Calculated properties

| formula | space group | case | lab value | theory | remark | result |
|---|---|---|---|---|---|---|
| NiBrI | - | sheet, on the lattice of NiClI | - | WC | - | largest local magnetic moment (spin contribution) 1.280 μ_B |
| orthorhombic As2 B5 Ga1 N4 | Amm2 | - | - | LDA | - | electronic DOS in a window of about ±0.4 eV centered on the Fermi energy 0.071 states/eV per atom |
| rhombohedral Ga1 In1 O4 Zn1 | R3m | - | Ga1 In1 O4 Zn1 (amorphous): electron mass 0.34 m_e | PBEsol | - | effective mass of electrons 0.19 m_e |
| Hf3Ti3C4 | P3m1 | - | - | LDA | doubtful: it includes the strain energy of another functional's geometry | enthalpy of formation -0.7 eV per atom |
| tetragonal Co1 Fe1 Pt1 Ti1 | P4mm | +2% uniaxial strain along [110] | - | PBE | - | ⟨ε<sub>⊥</sub>⟩ -0.453 % |
| SrPbCrNbO6 | F-43m | - | - | PBEsol | - | largest local magnetic moment (spin contribution) 2.542 μ_B |
| NbZrS2Te2 | - | sheet, +2.4% biaxial strain in its plane | - | r2SCAN | - | electron work function 4.9 eV |
| Cl2 Ni1 O2 Sn1 | - | two-dimensional (2D) nanosheet, +1.5% uniaxial strain along a shortest lattice vector | - | rSCAN | doubtful | electron affinity (EA) 4.3 eV |